Computed values

| formula | system | theory | remark | result |
|---|---|---|---|---|
| (10-16)[1-210] STGB in hcp Ti | - | PBEsol + Landauer transport | the same calculation in r2SCAN missed its lab check; its magnetic state is unsure | spin-up RA product 4.33 fΩ m²; AR_↓ 4.33 fΩ m² |
| gaseous ZnEt(tBu) | name: (tert-butyl)(ethyl)zinc | binary-encounter-Bethe (BEB) theory on G0W0 levels//ωB97X-D3(BJ) | not checked against measurements | electron energy at the peak of the ionisation cross section 75 eV |